DFT results

* BiCuOTe (bismuth copper oxytelluride) (#129): HSE06 with spin–orbit coupling electron effective mass along the lightest direction 0.18 mₑ, maximum electron effective mass m*_e,max over all directions 0.51 mₑ, electron DOS effective mass 0.60 mₑ, effective density of states at the conduction band edge at 300 K 1.2e+19 per cm³, hole effective mass 0.33 mₑ, hole effective mass along the lightest direction 0.25 mₑ
* CaLa2Au (#63): DFT-r2SCAN compression modulus 31 GPa
* Tutton salt Tl2Ni(SeO4)2·6H2O: r²SCAN+U distance to the convex hull 0.0 meV/atom, ρ 4.07 g/cc, spin-orbit-corrected formation energy per atom -1.058 eV per atom
* V13Mo2 (#2): DFT-r2SCAN heat of formation -0.05 eV per atom
* C8H12F6N3P (#2): r²SCAN+rVV10 per-atom electron population of the occupied C(2p) states 2.8, centroid of the occupied C 2p PDOS (E_VBM = 0) -4.51 eV, per-atom electron population of the occupied H(1s) states 0.7, centroid of the occupied H 1s PDOS (E_VBM = 0) -5.02 eV, per-atom electron population of the occupied P(3p) states 0.8, centroid of the occupied P 3p PDOS (E_VBM = 0) -7.41 eV
* YPt2In3 (P6/mmm): DFT-r2SCAN 4d-projected local density of states at the Fermi level per eV per yttrium atom 0.61, 5d-projected local density of states at the Fermi level per eV per platinum atom 0.26, 5s-projected local density of states at the Fermi level per eV per indium atom 0.033, 5p-projected local density of states at the Fermi level per eV per indium atom 0.28
* ordered Ge0.0625Si0.9375 (#2): DFT-r2SCAN C24 -3.3 GPa, C25 5.2 GPa, C26 6.6 GPa, C34 8.2 GPa, C35 3.2 GPa, C36 4.1 GPa
* Ca2CuGa6 (#164): DFT-r2SCAN hyperbolic bandwidth 0.00 eV, absorptive part ε_2 of the interband dielectric function averaged from 800 to 2500 nm 58
* SrAu4Al4 (#87): DFT-r2SCAN real permittivity ε′ at 633 nm 2.6, Im(ε) at 633 nm 31
* Ag2As2O7 (#12): DFT-r2SCAN shortest As–O distance 1.67 Å, shortest Ag–O distance 2.12 Å
* Sr2Fe2F10·H2O (#64): r²SCAN+U largest sphere-integrated spin magnetisation 4.08 μ_B, mean spin splitting ⟨ΔE_s⟩ of the filled bands (topmost 1 eV) 0.005 eV, splitting between spin-up and spin-down bands averaged over the bottom 1 eV of empty states 0.00 eV, min E(other magnetic orders) − min E(altermagnetic orders) -0.1 meV per magnetic atom
* Cu2CdTe3O8Cl2 (#13): r²SCAN+U+rVV10 mean net atomic charge of Cu from Bader analysis 1.25 e, mean net atomic charge of Cd from Bader analysis 1.34 e, mean net atomic charge of Te from Bader analysis 2.37 e, mean net atomic charge of Cl from Bader analysis -0.67 e, mean net atomic charge of O from Bader analysis -1.20 e
* CuSb2 (#164): r²SCAN+rVV10 product of resistivity and electron mean free path along the least favourable axis 11.0 ×10⁻¹⁶ Ω m²
* MnGaIrO6 (#15): r²SCAN+U electron DOS effective mass 1.5 mₑ, effective density of states at the conduction band edge at 300 K 4.6e+19 per cm³, gap to the next-higher conduction band in the same spin channel 0.26 eV, hole effective mass 1.6 mₑ, effective hole mass for density of states calculations 1.5 mₑ, effective density of states in the valence band at 300 K 4.7e+19 per cm³
* Ti2Ta2Ir (#139): DFT-r2SCAN average atomic basin volume of titanium from Bader analysis 10.2 Å³, average atomic basin volume of tantalum from Bader analysis 19.3 Å³, average atomic basin volume of iridium from Bader analysis 22.9 Å³
* Mg3IrAg2 (#65): DFT-r2SCAN shortest Mg–Ir distance 2.69 Å, shortest Mg–Ag distance 2.74 Å
* Rb2Fe4O7 (#162): r²SCAN+U electron mass m* in the basal (ab) plane 4.7 mₑ
* C12H25NO5 (#1): r²SCAN with spin–orbit coupling valence-band spin splitting Δ_v 0.00 meV, spin splitting of the conduction band 0.00 meV
* YScRu (#189): DFT-r2SCAN real permittivity ε′ at 633 nm 4.4, Im(ε) at 633 nm 25
* Rb2SeCl6 (#225): r²SCAN+rVV10 G 10.7 GPa, Young's modulus 27.0 GPa, Poisson's coefficient ν 0.26, ρ 3.15 g/cc, inverse volume compressibility 19.0 GPa, universal anisotropy 0.42; vs lab value: density = 3.07 g/cm³ (cubic I1_1)
* LaAu2Zn2 (#129): DFT-r2SCAN shortest Au–Zn distance 2.51 Å, shortest La–Zn distance 3.39 Å
* Cr4P3 (#63): DFT-r2SCAN mean net atomic charge of Cr from Bader analysis 0.91 e, mean net atomic charge of P from Bader analysis -1.22 e
* Na3UGe2Se6 (C2/m): r²SCAN+rVV10 shifted to the HSE06 gap refractive index along c* at a wavelength of 589 nm 2.87, refractive index n at 11° from [010] (λ = 589 nm) 3.54, index of refraction at 589 nm along a principal axis tilted 11° from a 3.58
* La8Zn2Ga (#12): DFT-r2SCAN compression modulus 35 GPa
* RuRhPt6 (#12), 99Ru nuclear gamma resonance (NGR) spectrum: DFT-r2SCAN ruthenium isomer shift referenced to metallic ruthenium -0.40 mm/s, quadrupole coupling eQV_zz at the Ru site -0.06 mm/s, electric field gradient V_zz at Ru -0.72 ×10²¹ V/m², quadrupole asymmetry parameter for ruthenium 0.64
* SrSn2Se3 (Pmc21): DFT-HSE06 calculated band gap E_g 0.69 eV
* Cu5O4(PO4)2 (#2): DFT-HSE06 calculated minimum direct band gap 1.74 eV
* Ca8PdGa2 (#12): DFT-r2SCAN heat of formation -0.34 eV per atom
* HfMnFe (Imma): DFT-r2SCAN G 83.4 GPa, Young's modulus 206 GPa, Poisson's coefficient ν 0.23, ρ 11 g/cc, inverse volume compressibility 127 GPa, universal anisotropy 0.18
* C8H18N3OP (#2): r²SCAN+rVV10 shifted to the HSE06 gap threshold energy for direct absorption of 1 per micrometer 6.80 eV, calculated optical absorption onset relative to E_g 0.24 eV, threshold energy for direct absorption of 10 per micrometer 7.52 eV, direct optical absorption coefficient α at λ = 589 nm 0.00 per μm, maximum theoretical PV efficiency for a 0.5-micrometer-thick absorber (direct absorption only) 0.0 %
* IrCu3 (#129): DFT-r2SCAN g(E_F) 0.38 per eV per atom
* SrLaN2 (#12): DFT-r2SCAN Drude plasma frequency 1.18 eV, v_F,rms 2.24 ×10⁵ m/s, ρ·λ 85.7 ×10⁻¹⁶ Ω m², minimum plasma frequency 0.78 eV, largest principal value of ω_p 1.54 eV, ρλ along the most favorable axis 50.2 ×10⁻¹⁶ Ω m²